First-principles data

Q: What does DFT-HSE06 give for a (110)-cut slab of Co2ZnSi (cobalt zinc silicide) (film thickness ~11 Å, plane indexed on the ordered lattice, Fe replacing the outermost Co atoms)?
A: The net magnetization is 0.7 Bohr magnetons per atom.

Task: estimate the DFT-HSE06 result for the (11-20) surface of Co2AgAl (P3m1) (5.4 Å film).
Answer: net magnetization 0.9 Bohr magnetons per atom

Task: estimate the WC result for the (100) surface of CaFe2SiP (I4mm) (5.8 Å film).
Answer: net magnetization 0.5 Bohr magnetons per atom

Task: estimate the DFT-PBEsol result for a (10-11)-cut slab of intermetallic Co2PtNi2 (film thickness ~9 Å, plane indexed on the ordered lattice, Pd replacing the outermost Co atoms).
Answer: net magnetization 0.9 Bohr magnetons per atom

Q: What does DFT-HSE06 give for a (001)-cut slab of intermetallic Ir6NiGa5 (~13 Å slab cut parallel to the {110} planes of the cubic parent structure)?
A: The net magnetization is 0.2 Bohr magnetons per atom.

Task: estimate the DFT-PBEsol result for the (101) surface of WFe5Al4 (P4/mmm) (11.3 Å film).
Answer: net magnetization 0.4 Bohr magnetons per atom

Q: What does DFT-r2SCAN give for intermetallic Fe2PdNi(100) (I4/mmm) (film thickness 7.2 Å)?
A: The net magnetization is 1.8 Bohr magnetons per atom.

Task: estimate the DFT-PBEsol result for Co2Pd (P-62m).
Answer: net magnetization 1.3 Bohr magnetons per atom

Task: estimate the HSE06+D3(BJ) result for a two-dimensional (2D) nanosheet of V2CrS6 (vanadium chromium sulfide) (C2/m) (thickness of 2 layers) (remark: doubtful: the cells may differ in a second way, such as a distortion that only some of them made, so their differences needn't come from the stated change).
Answer: net magnetization 0.4 Bohr magnetons per atom

Q: What does DFT-HSE06 give for the (110) surface of Hf5Co4Zn (P4/mmm) (8.9 Å film)?
A: The net magnetization is 0.2 Bohr magnetons per atom.

Task: estimate the HLE17 result for intermetallic VIrAl2(110) (Fm-3m) (film thickness 6.4 Å).
Answer: net magnetization 0.8 Bohr magnetons per atom

Q: What does DFT-PBEsol give for the (001) face of ZnVO3 (zinc vanadium oxide) (P-1) (film thickness 15.0 Å)?
A: The net magnetization is 0.2 Bohr magnetons per atom.

Task: estimate the DFT-PBEsol result for intermetallic LaYPt4Ni6 (Immm).
Answer: net magnetization 0.1 Bohr magnetons per atom

Task: estimate the DFT (LDA) result for the (11-20) face of InCrO2 (indium chromium oxide) (R-3m) (film thickness 4.5 Å).
Answer: net magnetization 0.7 Bohr magnetons per atom

Task: estimate the DFT-r2SCAN result for a (0001) film of Ti4Al3 (about 11 Å thick, with Si for the outermost Al) (remark: doubtful).
Answer: net magnetization 0.3 Bohr magnetons per atom

Q: What does DFT-HSE06 give for intermetallic Y2CoAl (P4/mmm)?
A: The net magnetization is 0.3 Bohr magnetons per atom.

Task: estimate the BEEF-vdW result for a (100)-cut slab of intermetallic Fe2Pt2Ni5 (film thickness ~12 Å, plane indexed on the ordered lattice, Pd replacing the outermost Ni atoms).
Answer: net magnetization 1.0 Bohr magnetons per atom

Q: What does DFT-r2SCAN give for the (110) face of Rb3CrH6 (rubidium chromium hydride) (Fm-3m) (film thickness 9.3 Å)?
A: The net magnetization is 0.3 Bohr magnetons per atom.

Q: What does DFT-HSE06 give for the (110) face of Rb2NaNiF6 (rubidium sodium nickel fluoride) (Fm-3m) (film thickness 11.8 Å)?
A: The net magnetization is 0.1 Bohr magnetons per atom.

Task: estimate the HSE06+D3 result for a two-dimensional (2D) nanosheet of CoC4N2H8O4 (C2/m) (thickness of 2 layers).
Answer: net magnetization 0.2 Bohr magnetons per atom

Task: estimate the DFT-HSE06 result for V4O2H7F (P1).
Answer: net magnetization 0.6 Bohr magnetons per atom

Task: estimate the HSEsol result for the (010) face of Mn2ZrWO8 (manganese zirconium tungsten oxide) (Cmmm) (film thickness 7.0 Å) (remark: not the ground state).
Answer: net magnetization 0.7 Bohr magnetons per atom

Q: What does DFT-r2SCAN give for intermetallic TiMn2Ga3(100) (Cmmm) (film thickness 7.6 Å) (remark: doubtful)?
A: The net magnetization is 1.0 Bohr magnetons per atom.

Task: estimate the DFT-HSE06 result for intermetallic GdCuCd (P-62m).
Answer: net magnetization 2.5 Bohr magnetons per atom